crystal & space group & case & method & result \\
\hline
ordered HfS0.5Se1.5 & No. 31 & - & r2SCAN+D3(BJ) & formation energy -1.63 eV/atom \\
CaNi3Si2 & No. 191 & Sr on the Ca site (Sr_Ca), 1 in 6 & PBEsol & substitution energy 0.65 eV \\